DFT results

Crystal, Method, Remark, Result
P-3m1 PdTe2(0001) on F-43m ScPdSb(110), r2SCAN+rVV10, this method failed a lab check: work of separation, W_sep 1.25 J m-2
film of trigonal MgI2(0001) on cubic RbBr(100), r2SCAN+rVV10, -, W_sep 0.181 J m-2; minimum interfacial distance 3.92 Å; interface dipole potential step ΔV 0.165 eV
film of trigonal MgCl2(0001) on hexagonal YCuO2(11-20), r2SCAN+rVV10, -, W_sep 0.293 J m-2; minimum interfacial distance 3.04 Å; interface dipole potential step ΔV -0.454 eV
film of orthorhombic CaSO4(001) on zircon-type ZrSiO4(100), r2SCAN+rVV10, -, W_sep 0.635 J m-2; minimum interfacial distance 2.31 Å; interface dipole potential step ΔV 0.113 eV
"film of rhombohedral AlF3(11-20) on cubic ScF3(110), fit 2", r2SCAN+rVV10, -, W_sep 1.41 J m-2; minimum interfacial distance 1.79 Å; interface dipole potential step ΔV 0.494 eV
"film of cubic LaPd3(100) on zinc-blende AlSb(100), fit 2", r2SCAN+rVV10, this method failed a lab check: work of separation, W_sep 3.54 J m-2
Fm-3m Au(100) on I41/a BaWO4(001), r2SCAN+rVV10, this method failed a lab check: work of separation, W_sep 0.534 J m-2
film of cubic TiPtSn(110) on cubic Si(110), r2SCAN+rVV10, -, W_sep 2.60 J m-2; minimum interfacial distance 2.42 Å; interface dipole potential step ΔV -0.660 eV
film of foordite SnNb2O6(100) on rhombohedral LaAlO3(0001), r2SCAN+rVV10, -, W_sep 1.04 J m-2; minimum interfacial distance 2.15 Å; interface dipole potential step ΔV 0.308 eV
film of L21 Co2FeAl(110) on orthorhombic CaZrO3(100), r2SCAN+rVV10, this method failed a lab check: work of separation, W_sep 1.34 J m-2
film of cubic AlP(110) on orthorhombic NdGaO3(100), r2SCAN+rVV10, -, W_sep 2.08 J m-2; minimum interfacial distance 1.83 Å; interface dipole potential step ΔV 1.76 eV
Fm-3m RbBr(100) on P63/mmc K3As(0001), r2SCAN+rVV10, -, W_sep 0.250 J m-2; minimum interfacial distance 3.14 Å; interface dipole potential step ΔV -0.0125 eV
film of hexagonal CdS(10-10) on TiO2(110) [P4_2/mnm], r2SCAN+rVV10, -, W_sep 0.906 J m-2; minimum interfacial distance 2.23 Å; interface dipole potential step ΔV 0.0816 eV
film of fcc Pt(111) on cubic ZrN(100), r2SCAN+rVV10, -, W_sep 3.85 J m-2; minimum interfacial distance 2.68 Å; contact potential difference Φ(film) − Φ(substrate) 3.57 eV
"film of rock-salt LiI(110) on tetragonal SrS2(112), fit 2", r2SCAN+rVV10, -, W_sep 0.894 J m-2; minimum interfacial distance 2.37 Å; interface dipole potential step ΔV 0.651 eV
film of rhombohedral PtTe(0001) on cubic NaBr(110), r2SCAN+rVV10, this method failed a lab check: work of separation, W_sep 0.241 J m-2